orthorhombic KMn3F7 (space group Imma) was studied in PBE+U, where its lattice constant a equals 7.447 Å, its lattice constant b equals 11.26 Å and its lattice constant c equals 7.731 Å.
Within PBE+D3(BJ), WS2 (space group P63/mmc) (+1.5% biaxial strain in the (0001) plane) is found to have a lowest optical phonon at the zone centre (negative if imaginary) of 29.31 cm⁻¹ and a mean electronic relative permittivity of 11.79. As measured, unstrained WS2 (3R, R3m) has an electronic permittivity of 19 (in the basal plane, 298 K, derived from reflectance at 0.83 um).
monoclinic Ga6AlInP8 (space group Pm) (-1.6% uniaxial deformation along [010]) was studied in PBE+D3(BJ), where its computed band gap equals 1.26 eV.
Within DFT-PBEsol, hexagonal Pt2SSe (space group P-6m2) (remark: without LO-TO splitting) is found to have a top optical phonon of 174 cm⁻¹.